Computed values

We ran RPBE-D3//r²SCAN+rVV10 on 1-dimethylamino-2-propanol adsorbed on α-cristobalite SiO2(101) with 4.9 single silanols per nm² (0.61 intact molecules per nm²) (remark: the same calculation in r2SCAN+rVV10 missed its lab check) and found that its ΔE_ads (negative means binding) is -1.09 eV.
We ran RPBE-D3//r²SCAN+rVV10 on acetic acid adsorbed on Si(100)-(2×1), with one H on each dimer atom (0.85 intact molecules per nm²) (remark: not checked against measurements; at best metastable, as a reacted form is lower in r2SCAN+rVV10) and found that its ΔE_ads (negative means binding) is -0.26 eV.